Simulation summary

At the DFT-r2SCAN level, Ir2CuSn (space group Fm-3m) shows a mean Ir Bader volume of 18.1 Å^3, a mean Cu Bader volume of 10.3 Å^3 and a mean Sn Bader volume of 13.0 Å^3.